DFT results

Task: estimate the rev-vdW-DF2 with HSE06 band edges result for a Co atom occupying an Al lattice site (Co_Al) in InAl₇N₈ [Cm] (an ordered alloy, on the 4b site with 4 N neighbours at a mean 1.89 Å, with the pure elements as reservoirs) (remark: not checked against measurements).
Answer: midgap formation energy 4.97 eV and stable charge state q at midgap E_F 0.00 e

Q: What does DFT-HSE06 give for YPd₂Si₂ [I4/mmm] (remark: not checked against measurements)?
A: The ballistic conductance per unit area across the (001) plane is 0.816 ×10¹⁵ S/m², the ballistic conductance per unit area across the (100) plane is 0.553 ×10¹⁵ S/m², the ballistic conductance per unit area across the (110) plane is 0.536 ×10¹⁵ S/m², the ballistic conductance per unit area across the (101) plane is 0.617 ×10¹⁵ S/m², the ballistic conductance per unit area across the (111) plane is 0.562 ×10¹⁵ S/m² and the mean ballistic G/A, averaged over all planes is 0.659 ×10¹⁵ S/m².

Task: estimate the LAK on r2SCAN geometries result for an In atom (neighbours O at 2.06, 2.13, 2.13, 2.23 and 2.51 Å; H at 1.79 Å; nearest metal In at 3.16 Å; 1.79 Å from the defect) at interstitial H (charge -1; as H on metal; nearest metals In at 1.8 Å, In at 1.9 Å, In at 2.8 Å, In at 2.9 Å and In at 3.5 Å) in amorphous In₂O₃ (remark: such values missed their lab check, which had only other elements; a learned potential made the glass; usually not the lowest form at this charge).
Answer: C_Q(¹¹⁵In) -192 MHz and quadrupolar asymmetry parameter η_Q 0.82

Q: What does DFT-HSE06 give for the Sc–H complex (Sc_Hf–Hᵢ) in monoclinic HfO₂ [P2₁/c] (net spin 1 μB at charge +1 and 0 μB at charge 0) (remark: the host also self-traps holes; such energies were too low in their lab check)?
A: The vertical valence-band-to-defect transition energy, initial charge +1 is 1.61 eV.

Q: What does scalar-relativistic r2SCAN give for an isolated pair of neutral He and O atoms (lowest electronic state found, positive if the O end is positive)?
A: The permanent dipole moment (PDM) at R = 0.25 Å is -1.36 D, the permanent dipole moment (PDM) at R = 0.3 Å is -1.58 D, the permanent dipole moment (PDM) at R = 0.35 Å is -1.76 D, the permanent dipole moment (PDM) at R = 0.4 Å is -1.91 D, the permanent dipole moment (PDM) at R = 0.45 Å is -2.04 D and the permanent dipole moment (PDM) at R = 0.5 Å is -2.15 D.

Q: What does r2SCAN+rVV10 give for EtCOOH adsorbed on Si(100)-(2×1), with one Cl on each dimer atom (coverage 0.85 per nm², intact) (remark: at best metastable, as a reacted form is lower in r2SCAN+rVV10)?
A: The deformation energy of the surface is 0.00 eV, the E_def(adsorbate) is 0.00 eV, the interaction energy (E_int) of the distorted fragments, adsorbate and surface is -0.31 eV and the E_ads,nl (nonlocal dispersion part of the adsorption energy) is -0.18 eV.

Task: estimate the r2SCAN+rVV10//rev-vdW-DF2 result for an adlayer of CO on Si-terminated HfSi(210) (axes b < c < a) (1.07 nm² cell) (remark: not checked against measurements).
Answer: average chemisorption or physisorption energy per adsorbate at 0.9 per nm², negative if bound -1.51 eV, average chemisorption or physisorption energy per adsorbate at 3.7 per nm², negative if bound -1.46 eV, average chemisorption or physisorption energy per adsorbate at 5.6 per nm², negative if bound -1.37 eV, average chemisorption or physisorption energy per adsorbate at 7.5 per nm², negative if bound -1.35 eV, average chemisorption or physisorption energy per adsorbate at 9.4 per nm², negative if bound -1.25 eV and average chemisorption or physisorption energy per adsorbate at 11.2 per nm², negative if bound -1.10 eV

Q: What does optB88-vdW on rev-vdW-DF2 geometries give for an ordered monolayer of the phosphonic acid C6H6F9O3P (R-PO(OH)2 → RPO3H* + ½ H2, R = 1H,1H,2H,2H-perfluorohexyl) on pristine (111) facet of Cu (3.64 molecules per nm², 2 per cell) (remark: not checked against measurements)?
A: The SAM formation energy per molecule vs the unfunctionalized surface and gas-phase precursor (negative if exothermic) is -2.04 eV.

Q: What does LC-ωPBE-D3(BJ)/SMD//B3LYP-D4 give for the aqueous cleavage of the Si-O bond of Si(OH)2-O in the ring Si(OH)2O(Si(OH)2O) (a cluster model of strained SiO2) by acid hydrolysis with H3O⁺ (3 further explicit waters, etchant at 1 mol/L, associative path) (remark: this method missed its lab check; the vibrations don't confirm a saddle; probably too high, as the hydronium must stay beside the bond)?
A: The overall free-energy barrier ΔG‡ (25 °C, largest climb from the reactants or any earlier minimum) is 44.3 kJ/mol and the log10 k (Eyring, per bond, k in s⁻¹, 25 °C, 1 M etchant) is 5.0.

Task: estimate the r2SCAN+rVV10 result for an Au atom occupying a Mo lattice site (Au_Mo) in 2H-MoS₂ (remark: this charge state isn't settled).
Answer: Q_Bader(Au), q = -1 0.31 e

Q: What does HSE06//r2SCAN+rVV10 give for the reaction O(surface) + 2 HF(g) → 2 F(surface) + H2O(g) on fluorinated wurtzite-phase ZnO(101̄0) in a rearranged configuration carrying F, with O atoms replaced at an areal density of 0.7 nm⁻², each by 2 F (1.34 nm² cell) (remark: not checked against measurements; a rebuilt layer, which a real surface needn't reach)?
A: The ΔE_r averaged over coverage from 0 to this value is -1.31 eV.

Q: What does ωB97M(2)//PBE0-D3(BJ) give for the gas-phase reaction Sb(OtBu)3 + NH3 → Sb(NH2)(OtBu)2 + tBuOH (remark: not checked against measurements)?
A: The molar enthalpy of reaction, Δ_rH_m, at 298 K is 39.1 kJ/mol.